Computed values

r2SCAN+D4 predicts that C2N2S2Se (Pnma) (pressurized to 0.5 GPa) has a harmonic average of the effective mass of holes over crystal directions of 2.114 mₑ. SevenNet-l3i5 (machine-learned potential) predicts that AuPd2Te6 (P-31m) (P-31m-ordered, unlike-pair fraction 33%) has an energy relative to the P-31m ordering with 67% unlike pairs of 2.535 meV/atom. r2SCAN predicts that ordered K0.5Na0.5CuS (Cm) (Cm-ordered, unlike-pair fraction 64%) has an energy relative to the Imm2 ordering of 0.005 meV/atom. HSE06 predicts that CaCsSbCl6 (P312) ((0001) biaxial strain, ε = -0.5%) has a cell volume per atom of 37 Å3/atom.